First-principles data

compound	space group	system	functional	remark	closest iridium–fluorine distance, charge state -1 [angstrom]	displacement of Ir from the lattice site in charge state -1 [angstrom]	closest iridium–fluorine distance, charge state -3 [angstrom]	displacement of Ir from the lattice site in charge state -3 [angstrom]	closest iridium–fluorine distance, charge state -4 [angstrom]	displacement of Ir from the lattice site in charge state -4 [angstrom]
CaF2	Fm-3m	Ir on Ca's site	hybrid DFT (HSE06)	this charge state isn't settled	2.03	1.31	2.06	1.31	2.56	1.21